Within r2SCAN meta-GGA, a two-dimensional crystal of ordered Hf₀.₅Zr₀.₅S₂ is found to have a theoretical band gap of 1.44 eV.